DFT results

## first intermediate in Sn–O bond rupture by aqueous HF2⁻ attack on a Sn(OH)3–OSn(OH)3 cluster representing SnO2, 6 further explicit waters, etchant at 1 mol/L, a path on which the metal first binds the new group; at this point: with the bond whole and a new group other than water on the metal
B3LYP-D4/C-PCM results
d(Sn–O) for the bond to the leaving group: 2.112 Å
interatomic distance between Sn and F in the new bond: 2.039 Å
entering group–reaction centre–leaving group bond angle: 89 °

## the transition state in the aqueous cleavage of the Sn-O bond of Sn(OH)3-OGa(OH)2(H2O) (a cluster model of an oxide of In, Ga, Zn or Sn, such as IGZO or ITO) by acid hydrolysis with H3O⁺, 3 further explicit waters, etchant at 1 mol/L, hydrolysis; at this point: Sn-O breaks
B3LYP-D4/C-PCM results
d(Sn–O) for the bond to the leaving group: 3.067 Å
modulus of the imaginary frequency ωi: 85 cm-1

## transition state in the aqueous cleavage of the Sn-O bond of Sn(OH)3-OZn(OH)(H2O)2 (a cluster model of an oxide of In, Ga, Zn or Sn, such as IGZO or ITO) by acid hydrolysis with H3O⁺, 3 further explicit waters, etchant at 1 mol/L, hydrolysis; at this point: Sn-O breaks and H transfer
B3LYP-D4/C-PCM results
d(Sn–O) for the bond to the leaving group: 2.457 Å
modulus of the imaginary frequency ωi: 1082 cm-1